DFT results

Cu2Al (I4/mmm), on the lattice of Ni2Al
functional: HSE06
remark: doubtful
isotropic Poisson ratio (VRH): 0.357
longitudinal sound velocity v_l (polycrystalline): 6.228 km s⁻¹